Simulation summary

HSE06 gives interstitial phosphorus in cubic Ga8As7P (#216) a transition level above valence band (+1/0) of 0.20 eV, a transition level below conduction band (+1/0) of 1.29 eV, a transition level above valence band (0/-1) of 0.94 eV and a transition level below conduction band (0/-1) of 0.55 eV.